First-principles data

MoWO6 (P4mm), neutral O vacancy (next to 1 Mo), 32-atom cell, from the pure elements by PBEsol (remark: doubtful: it includes the strain energy of another functional's geometry) => formation enthalpy 3.00 eV
HfO₄Ti (P4̄2₁m), neutral interstitial lithium, 24-atom cell, from the pure elements by PET-MAD-S 1.6 (machine-learned potential) => formation enthalpy -1.38 eV
GeSiN2O (Cc), neutral Ge-on-Si antisite, 30-atom cell, from the pure elements by PBE (remark: doubtful: it includes the strain energy of another functional's geometry) => formation enthalpy 2.88 eV
CdIn₄O₈Zn (F4̄3m), neutral native indium interstitial, 28-atom cell, from the pure elements by PBE+D3 (remark: doubtful: it includes the strain energy of another functional's geometry) => formation enthalpy 4.46 eV
Hf₃O₈Zr (Pmm2), neutral oxygen vacancy (site 4 of 6), 24-atom cell, from the pure elements by MACE-MPA-0 (machine-learned potential) => formation enthalpy 5.56 eV
CdS₂Zn (R3m), neutral sulfur vacancy (next to 3 Cd and 1 Zn), 28-atom cell, from the pure elements by PBEsol => formation enthalpy 1.92 eV
Mo₅N₈W₃ (Pm), neutral interstitial oxygen, 32-atom cell, from the pure elements by r2SCAN+rVV10 (remark: doubtful: it includes the strain energy of another functional's geometry) => formation enthalpy 2.56 eV
MgO, neutral oxygen vacancy, 54-atom cell, Mg-rich by PBEsol => formation enthalpy 1.25 eV
Pd (Fm-3m), neutral H interstitial, 27-atom cell, from the pure elements by optB88-vdW (remark: doubtful: it includes the strain energy of another functional's geometry) => formation enthalpy 0.17 eV
PtSeTe, neutral selenium vacancy (site 1 of 3) in a sheet, 36-atom cell, from the pure elements by PBE => formation enthalpy 1.25 eV
AlGaN₂ (C222), neutral native nitrogen interstitial, under -1.5% of biaxial strain in the (110) plane ({100} on the underlying cubic axes), 32-atom cell, from the pure elements by PBE (remark: doubtful: it includes the strain energy of another functional's geometry) => formation enthalpy 5.87 eV
Al₄GaSb₅ (R3m), neutral native gallium interstitial, 40-atom cell, from the pure elements by TPSS (remark: doubtful: it includes the strain energy of another functional's geometry) => formation enthalpy 1.75 eV
Hg₂SSe (P4̄m2), neutral antisite mercury on the selenium sublattice, 32-atom cell, from the pure elements by LDA => formation enthalpy 1.64 eV
SnGeSi10 (Cm), neutral Ge interstitial, 36-atom cell, from the pure elements by PBE (remark: doubtful: it includes the strain energy of another functional's geometry) => formation enthalpy 3.36 eV
orthorhombic B₂Ru, neutral boron vacancy, 24-atom cell, Ru-rich by LDA (remark: doubtful: it includes the strain energy of another functional's geometry) => formation enthalpy 1.03 eV
rhombohedral Sb₂Se₃ (R3̄m), neutral antimony vacancy, 35-atom cell, Se-rich by vdW-DF-cx (remark: doubtful: it includes the strain energy of another functional's geometry) => formation enthalpy 0.95 eV